| Compound | Symmetry | Case | Functional | Remark | Result |
|---|---|---|---|---|---|
| ZrSi2 | Cmcm | Zn on Zr's site | DFT-r2SCAN | - | Bader charge of Zn 0.34 e; magnetic moment of Zn 0 μB; relaxation volume 1.0 Å³; shortest Zn-Si distance 2.38 Å |
| clean wurtzite ZnO(10$\bar{1}$0) | - | surface Zn atom (bonded to 3 O, and to O of the adsorbate; level with the adsorbate-free surface's top heavy atom) beside the adsorbed product of the step MeOH → OMe* + H* (MeOH dissociates at a bond to H), at a coverage of 0.75/nm² | r2SCAN on r2SCAN+rVV10 geometries | the product may have lower forms | Bader charge of Zn (ground state) 1.30 e; Bader charge of Zn (with the core hole, counting its charge) 1.87 e |
| V2N | P-31m | Zn migration by the interstitial mechanism | DFT-r2SCAN | - | Bader charge of Zn (in the lowest state) -0.94 e; magnetic moment of Zn (in the lowest state) 0 μB; relaxation volume (in the lowest state) 16.9 Å³; shortest Zn-V distance (in the lowest state) 2.23 Å |
| Pd2Si | P-62m | Zn on Si's site, the lowest of the inequivalent sites | DFT-r2SCAN | - | Bader charge of Zn 0.45 e; magnetic moment of Zn 0 μB; relaxation volume 2.3 Å³; shortest Zn-Pd distance 2.51 Å |
| an extra Zn atom in amorphous ZrSiO4 | - | charge +2, mean over cells | DFT-r2SCAN | a learned potential made the glass | Bader charge of Zn (at the transition state of migration) 1.35 e; net spin moment (at the transition state of migration) 0.0 μB; distance from Zn to its nearest atom (at the transition state of migration) 1.91 Å; strain energy of the glass (at the transition state of migration) 2.63 eV |
| NbSi$_2$ | P6$_2$22, No. 180 | Zn$_{i}$ migration | DFT-r2SCAN | - | Bader charge of Zn (in the lowest state) -0.97 e; magnetic moment of Zn (in the lowest state) 0 μB; relaxation volume (in the lowest state) 18.4 Å³; shortest Zn-Si distance (in the lowest state) 2.19 Å; shortest Zn-Nb distance (in the lowest state) 2.68 Å |
| zinc-blende GaAs | F$\bar{4}$3m, No. 216 | Zn-Si pair (Zn$_{Ga}$–Si$_{As}$), charge 0, atom: Zn with 3 As at 2.41 to 2.43 Å and 1 Si at 2.53 Å, part of the defect | DFT-r2SCAN | - | Bader charge of Zn (ground state) 0.44 e |
| AuAl$_2$ | Fm$\bar{3}$m, No. 225 | Zn diffusing by the vacancy mechanism, substituting for Al, as a complex with a vacant Al site | DFT-r2SCAN | - | Bader charge of Zn (in the lowest state) 0.42 e; magnetic moment of Zn (in the lowest state) 0 μB; relaxation volume (in the lowest state) -2.5 Å³; shortest Zn-Au distance (in the lowest state) 2.62 Å; shortest Zn-Al distance (in the lowest state) 2.94 Å |
| H/Si$_{0.5}$Ge$_{0.5}$(100)-(2×1) with two H per dimer, one on each atom | - | Zn atom (in CH3Zn; bonded to C, and to Ge of the surface) of reacted ZnMe2 (split into CH3Zn (on Ge) and CH3 (on Si)), at a coverage of 0.82/nm² | r2SCAN on r2SCAN+rVV10 geometries | one random arrangement of the alloy; other products may be lower | Bader charge of Zn (ground state) 0.59 e; Bader charge of Zn (with the core hole, counting its charge) 0.96 e; adsorbate's gain of Bader electrons with the core hole (which overstates the charge transfer) 0.51 |
| TiTaN$_2$ | I4$_1$/amd, No. 141 | Zn diffusing by the vacancy mechanism, atomically ordered alloy, impurity substituting for nitrogen and paired with a vacant nitrogen site | DFT-r2SCAN | - | Bader charge of Zn (in the lowest state) -1.11 e; magnetic moment of Zn (in the lowest state) 0 μB; relaxation volume (in the lowest state) 9.0 Å³; shortest Zn-Ti distance (in the lowest state) 2.29 Å; shortest Zn-Ta distance (in the lowest state) 2.37 Å; shortest Zn-N distance (in the lowest state) 2.96 Å |